Computed values

Formula & Space group & System & Method & Energy at which optical absorption first reaches 10 per micrometre [eV] & Reflectivity at 589 nm [%] & Optical constant n at 589 nm & Extinction coefficient at 589 nm & Optical constant n at 193 nm & Extinction coefficient at 193 nm & measured \\
\hline
trigonal INiO$_{6}$Rb & P312, #149 & at 1.5 GPa & DFT-PBEsol & 1.563 & 22.04 & 2.501 & 0.758 & 1.261 & 0.165 & - \\
monoclinic S$_{3}$Sb$_{2}$ & P2$_{1}$/m, #11 & - & r2SCANh & 1.926 & 45.85 & 5.015 & 0.929 & 1.352 & 2.050 & S3Sb2 (amorphous): refractive index = 3.148 (at 633 nm, ellipsometry) \\
rhombohedral O$_{12}$WY$_{6}$ & R$\bar{3}$, #148 & at 4 GPa & DFT-PBEsol & 3.638 & 16.05 & 2.337 & 0.000 & 2.513 & 0.753 & - \\
cubic HfO$_{6}$PtSr$_{2}$ & Fm$\bar{3}$m, #225 & - & mBJ & 4.593 & 13.62 & 2.170 & 0.000 & 2.575 & 1.119 & - \\